| Formula | Symmetry | System | Theory | Mean surface energy [J/m²] | Mean tensile surface stress averaged over directions [N/m] |
|---|---|---|---|---|---|
| ErNi4B | P6/mmm, no. 191 | (10-10)-oriented surface, Er2Ni2 termination above NiB and, on the other side, NiB termination above 4 Ni | r²SCAN | 2.23 | 1.5 |
| V3As2 | P4/m, no. 83 | (210)-oriented surface, V termination above 2 V and VAs2 and, on the other side, V termination above VAs2 | r²SCAN | 1.55 | 0.4 |
| Nb2NiAl3 | P63/mmc, no. 194 | (0001)-oriented surface, Nb termination above Ni and, on the other side, 3 Al termination above Nb | r²SCAN | 2.56 | 2.1 |
| Y3Co2Ge4 | C2/m, no. 12 | (100)-oriented surface, Ge termination above Y and, on the other side, Y termination above Ge | r²SCAN | 1.32 | 1.2 |